DFT results

[r²SCAN+D3(BJ)] lithium niobate-type magnesium titanate(11-20) surface, 5.1 Å film: computed band gap = 3.77 eV; vs experiment: bulk MgTiO3 (R-3): band gap 3.7 eV (298 K)
[HSE] GaB2As2Sb [Imm2], (100) surface, 7.1 Å film: E_vac − E_VBM = 4.96 eV